First-principles data

Crystal & Case & Theory & Remark & Result \\
\hline
a-InGaZnO$_4$ (low density, 5.53 g/cc) & Ga atom (neighbours O at 1.76, 1.77 and 1.80 Å; nearest metal Ga at 2.94 Å; 2.39 Å from the defect) at an O vacancy (charge +2; the missing O was bonded to 1 In, 1 Ga and 2 Zn; nearest metals Ga at 2.4 Å, In at 2.5 Å, Zn at 2.5 Å, Zn at 2.8 Å and Ga at 3.2 Å) & HSE06 on r²SCAN geometries & such values missed their lab check; a learned potential made the glass & quadrupole interaction constant C_Q of the ⁷¹Ga nucleus 66.1 MHz; EFG asymmetry parameter η 0.20 \\
clean GaN(10$\bar{1}$0) & C atom (in C6H18HfN3; bonded to 3 H and N; one of 6 alike) of the adsorbed product of the step Hf(NMe2)4 → Hf(NMe2)3* + NMe2*, surface concentration Γ = 1.01 nm⁻² & r²SCAN on r²SCAN+rVV10 geometries & the product may have lower forms & C Bader charge (ground state) 0.39 e; Bader charge on C in the core-hole state, including the charge of the hole -0.75 e; adsorbate Bader electron gain in the core-hole state (overstates charge transfer) 0.27; difference between the highest and lowest initial-state C 1s shifts of like atoms 0.28 eV \\